HSE06 on r2SCAN geometries run on amorphous InGaZnO₄ (a-InGaZnO₄), O atom (bonded to 1 In, 1 Ga and 1 Zn; 2.61 Å from the defect) at an O vacancy holding two H (charge +2; as one H on metal and a hydroxyl; the missing O was bonded to 2 In, 1 Ga and 1 Zn; nearest metals In at 2.0 Å, Zn at 2.1 Å, Ga at 2.3 Å, In at 2.8 Å and Zn at 3.2 Å) (remark: such values missed their lab check; a learned potential made the glass) finished: quadrupole coupling C_Q of ¹⁷O = 4.56 MHz